formula, system, theory, remark, r(Pt-H) [Å], smallest bond length d(Pt–Pt) [Å], Pt-Pt bond length (max) [Å]
clean Pt(111) surface, "surface Pt atom (bonded to H and 9 Pt; level with the adsorbate-free surface's top heavy atom; one of 3 alike) beside the adsorbed product of the step Et* → CH2=CH2* + H* (earlier: Et is adsorbed alone), adsorbed at an areal density of 0.94/nm²", r²SCAN+rVV10, the program warned about the relaxation's electronic state; the product may have lower forms, 1.85, 2.74, 2.85